DFT results

Compound, Space group, System, Functional, Remark, Result
wurtzite AlN, No. 186, "defect pair of B at the Al position and Y at the Al position, charge -1, Cs symmetry, local vibrational mode: the 3rd highest of 3, mostly of atoms other than the defect's B, in a phonon gap", RPBE at r2SCAN's lattice, "its lab check passed, but had no case like this", harmonic wavenumber 594 cm-1
β-Ga2O3, No. 12, "defect pair of Mg at the Ga position and N at the O position, charge +3, at a 6-fold site of Ga and a 3-fold site of O, C1 symmetry, local vibrational mode: the highest of 2", PBEsol at r2SCAN's lattice, "its lab check passed, but had no case like this", harmonic wavenumber 1099 cm-1
α-quartz GeO2, P3121, "P on Ge's site, charge +1, C2 symmetry, local vibrational mode: the 6th highest of 9, in a phonon gap", r2SCAN, "its lab check passed, but had no case like this; may lie within the host's longitudinal optical band", harmonic wavenumber 648 cm-1
ferroelectric orthorhombic HfO2, -, "defect pair of C at the O position and Si at the Hf position, charge +1, at a 4-fold site of O, C1 symmetry, local vibrational mode: the highest of 4, an asymmetric O-C-Si stretch", PBEsol at r2SCAN's lattice, "its lab check passed, but had no case like this", harmonic wavenumber 993 cm-1
alpha-cristobalite SiO2 (101) surface carrying 4.9 × 10¹⁴ single silanols/cm², -, "band of the bend of OH bonded to Si (mixed with the Si-O stretch of OH bonded to Si; motion of the slab's own bonds; one mode per cell) at the reacting site before the step O-H* + Hf(NEt2)4 → O-Hf(NEt2)3* + HNEt2, 1.6 nm² cell", r2SCAN+rVV10, such values missed their lab check in r2SCAN+rVV10, harmonic wavenumber 983 cm-1
c-In2O3, -, "defect pair of C at the O position and F at the O position, charge +1, C1 symmetry, local vibrational mode: the highest of 3, mainly a stretch of In-C", PBEsol at r2SCAN's lattice, "its lab check passed, but had no case like this", harmonic wavenumber 743 cm-1
pristine Rh(111), -, "band of the antisymmetric Ru-C stretch of CH bonded to two C and Ru (mixed with the skeletal bend at CH bonded to two C and Ru; 2 modes per cell) at the reacting site after the step RuCp2 → Ru(C5H5)* + C5H5*, 1.0 nm² cell", r2SCAN+rVV10, such values missed their lab check in r2SCAN+rVV10; the product may have lower forms, harmonic wavenumber (intensity-weighted mean) 325 cm-1; harmonic wavenumber with D in place of H 303 cm-1
pristine Mo(110), -, "band of the antisymmetric stretch of H bonded to Mo and Si (mixed with the symmetric stretch of H bonded to Mo and Si; the higher in wavenumber of 2 such; one mode per cell) at the reacting site before the step SiH2Cl* → SiH2* + Cl* (earlier: SiH2Cl2 dissociates at its bond to Cl), 1.1 nm² cell", PBEsol, such values missed their lab check in r2SCAN+rVV10, harmonic wavenumber 1122 cm-1
pristine W(110), -, "band of the antisymmetric W-O stretch of O bonded to Mo and two W (one mode per cell) at the reacting site before the step MoO2Cl* → MoO2* + Cl* (earlier: MoO2Cl2 dissociates at its bond to Cl), 1.1 nm² cell", PBEsol, "such values missed their lab check in r2SCAN+rVV10; other bonds also changed, which the equation doesn't show", harmonic wavenumber 326 cm-1
bare Si(111)-2×2 with adatoms, -, "band of the scissor of AsH2 bonded to Si (one mode per cell) at the reacting site after the step AsH3(g) → AsH2* + H* (at an adatom and the nearest rest atom (bare Si and bare Si)), 1.5 nm² cell", PBEsol, the product may have lower forms, harmonic wavenumber 929 cm-1
pristine Ru(0001), -, "loss peak (mostly the C-H stretch of CH3 bonded to N; the higher in wavenumber of 2 such) in the infrared difference spectrum (after less before, reacting groups only, field normal to the surface, 20 cm-1 line width) of the step SiMe3* → SiMe2* + Me* (earlier: SiMe3(NMe2) dissociates at its bond to NMe2), 1.0 nm² cell", r2SCAN+rVV10, such values missed their lab check in r2SCAN+rVV10; the product may have lower forms, harmonic wavenumber 2968 cm-1
HfZrO4, No. 7, "defect pair of Si at the Hf position and an O vacancy, polar orthorhombic phase, Hf and Zr in alternate (001) planes, charge +2, at a 3-fold site of O, C1 symmetry, local vibrational mode: the 2nd highest of 2", RPBE at r2SCAN's lattice, "its lab check passed, but had no case like this; may lie within the host's longitudinal optical band", harmonic wavenumber 793 cm-1
monoclinic ZrO2, No. 14, "defect pair of Ga at the Zr position and N at the O position, charge +4, at a 3-fold site of O, C1 symmetry, local vibrational mode: the 3rd highest of 3", r2SCAN, "its lab check passed, but had no case like this; the structure may be metastable in r2SCAN; may lie within the host's longitudinal optical band", harmonic wavenumber 840 cm-1; harmonic wavenumber (¹⁵N in place of ¹⁴N at the defect's N) 834 cm-1
"GaN(10-10), clean surface", -, "band of the torsion of CH3 bonded to N (mixed with the skeletal bend at Ga bonded to four N; motion of the slab's own bonds; one mode per cell) at the reacting site after the step SiMe3(NMe2) → SiMe3* + NMe2*, 1.0 nm² cell", rev-vdW-DF2, "the product may have lower forms; less sure, as it couples to atoms that were held", harmonic wavenumber 299 cm-1
zinc-blende GaAs, F-43m, "Ga on As's site next to O on As's site, charge -1, Cs symmetry, local vibrational mode: the 2nd highest of 2 found about its light atoms", r2SCAN, -, "harmonic wavenumber 384 cm-1; harmonic wavenumber (64-site cell, one k-point) 390 cm-1; harmonic wavenumber (¹⁸O in place of ¹⁶O at the defect's O) 364 cm-1"
"Ge(100)-(2×1):H,SH (one of each per dimer, SH at the same end of every dimer in a row)", -, "band of the rock of CH3 bonded to Si (mixed with the antisymmetric Si-C stretch of CH3 bonded to Si; the 3rd highest in wavenumber of 3 such; 3 modes per cell) at the reacting site after the step S-H* + SiMe3(NMe2) → S-SiMe3* + HNMe2, 1.3 nm² cell", rev-vdW-DF2, the product may have lower forms, harmonic wavenumber (intensity-weighted mean) 672 cm-1
2H-WSe2, -, "defect pair of Mo at the W position and P at the Se position, 2H polytype, at the measured lattice, charge -1, Cs symmetry, local vibrational mode: the 2nd highest of 4", r2SCAN, -, harmonic wavenumber 345 cm-1
β-Si3N4(0001) with 6.0 NH2 and 6.0 NH per nm², -, "band of the N-C stretch of CH2 bonded to C and N (mixed with the N-C stretch of CH3 bonded to N; the higher in wavenumber of 2 such; 3 modes per cell) at the reacting site after the step N-H* + Hf(NEtMe)4 → N-Hf(NEtMe)3* + HNEtMe, 1.5 nm² cell", rev-vdW-DF2, such values missed their lab check in r2SCAN+rVV10; the product may have lower forms, harmonic wavenumber (intensity-weighted mean) 1129 cm-1
hydroxylated (0001) surface of α-Al2O3 at a bridging OH coverage of 15.3 nm⁻², -, "band of the Al-O stretch of OH bonded to two Al (one mode per cell) at the reacting site after the step O-H* + SiMe2(NMe2)2 → O-SiMe2(NMe2)* + HNMe2, 1.4 nm² cell", PBEsol, "such values missed their lab check in r2SCAN+rVV10; the product may have lower forms; less sure, as it couples to atoms that were held", harmonic wavenumber 640 cm-1
InGaZnO4, P2/m, "Al on Ga's site next to a vacancy of Ga, Ga and Zn ordered in rows, charge -3, C1 symmetry, local vibrational mode: the 2nd highest of 2 found about its light atoms, mostly of atoms other than the defect's Al", RPBE at r2SCAN's lattice, "its lab check passed, but had no case like this; may lie within the host's longitudinal optical band", harmonic wavenumber 694 cm-1
hexagonal La2O3, No. 164, "N at the O position, charge -1, at a 4-fold site of O, C3v symmetry, local vibrational mode: the only one, 2-fold degenerate", HSE06 at r2SCAN's lattice, "its lab check passed, but had no case like this; may lie within the host's longitudinal optical band", harmonic wavenumber 566 cm-1
zinc-blende CdTe, -, "defect pair of In at the Cd position and H at an interstitial site, charge 0, C3v symmetry, local vibrational mode: the highest of 3, mainly a stretch of In-H", RPBE at r2SCAN's lattice, -, "harmonic wavenumber (64-site cell, one k-point) 1538 cm-1"
"a-Si2N2O surface model with a mixed termination of NH2 at 1.7/nm², OH at 3.4/nm² and NH at 3.4/nm²", -, "band of the O-H stretch of OH bonded to Si (one mode per cell), 1.2 nm² cell", r2SCAN+rVV10, "such values missed their lab check in r2SCAN+rVV10; one small patch, and a learned potential made the glass", harmonic wavenumber 3806 cm-1; anharmonic wavenumber (Morse estimate) 3620 cm-1; harmonic wavenumber with D in place of H 2771 cm-1
4H-SiC, -, "defect pair of Al at the Si position and B at the C position, 4H polytype, charge +4, C3v symmetry, local vibrational mode: the highest of 2, mostly of atoms other than the defect's B, 2-fold degenerate, in a phonon gap", RPBE at r2SCAN's lattice, "its lab check passed, but had no case like this", harmonic wavenumber 686 cm-1